Computed values

| crystal | space group | method | remark | calculated energy band gap [eV] |
|---|---|---|---|---|
| NaHoTe2 | R-3m | hybrid DFT (HSE06) | 4f levels left out | 1.80 |
| La2CuThO6 | P4/mmm | hybrid DFT (HSE06) | - | 2.24 |
| Sr2PbTi4SnO12 | Imm2 | DFT (r2SCAN) | - | 1.95 |
| Be2(BO3)(OH)·H2O | P1 | HSE06 with spin-orbit coupling | - | 7.48 |
| SiBO3 | R3 | GW (G0W0@r2SCAN) | - | 8.45 |
| Ba2ZnF6 | I4/mmm | hybrid DFT (HSE06) | - | 7.34 |
| SrGe(BO3)2 | R-3 | hybrid DFT (HSE06) | - | 6.46 |
| Zn2PI | Pna21 | hybrid DFT (HSE06) | - | 2.95 |